Mg5Pd4Pt in P4/mmm
functional: HSE06
remark: doubtful
density of states within about 0.2 eV of the Fermi energy: 0.229 states/eV per atom

Co9AgCu2 in P-1
functional: HSE06
density of states within about 0.4 eV of the Fermi energy: 0.288 states/eV per atom
electron spin polarization in an energy window around EF: -28.21 %
maximum atom-resolved spin moment: 2.108 μ_B

Al2SiSe in I-42d, at 4 GPa
functional: evGW0@r2SCAN
computed minimum direct band gap: 2.035 eV

Sr2CoAl in No. 160
functional: r2SCAN
Debye temperature (elastic): 161.8 K

SrAg2S2 in I41/amd, +0.75% uniaxial strain along [100]
functional: HSE06
volume per atom: 24.4 Å³ per atom

Ta3HfO8 in P2/c
functional: MACE-MPA-0 (machine-learned potential)
highest zone-center phonon frequency of the computed cell: 606.7 cm-1
E − E(I4/mmm ordering): -1.862 meV atom⁻¹

MgZr4N5 in No. 71
functional: PET-MAD-S 1.6 (machine-learned potential)
volume per atom: 11.8 Å³ per atom

Na2SnI4 in Cmmm
functional: WC
Hill shear modulus: 6.60 GPa
Young's modulus E in the Hill approximation: 16.52 GPa
νH: 0.252
isotropic aggregate VP: 2.162 km/s
S-wave velocity of the polycrystalline material: 1.245 km/s

In5NPSb3 in Cm
functional: r2SCAN
volume per atom: 28.3 Å³ per atom

Ga3AlBSb5 in R3m
functional: PET-OMAD-S (machine-learned potential)
stiffness matrix element C44: 25.79 GPa
νH: 0.277
estimated Vickers hardness (empirical correlation): 4.354 GPa
isotropic aggregate VP: 4.167 km/s
S-wave velocity of the polycrystalline material: 2.313 km/s
Debye temperature (elastic): 257.7 K

CdHgZnSe3 in P3m1
functional: LDA
volume per atom: 25.5 Å³ per atom

C3H7NO2 in No. 2
functional: DD-PBE0
computed minimum direct band gap: 10.08 eV